DFT results

TiCo [Pm-3m], +1.5% equibiaxial strain in (001) | PET-OMat-S (machine-learned potential) (remark: without LO-TO splitting) | highest Γ-point phonon frequency 212 cm^-1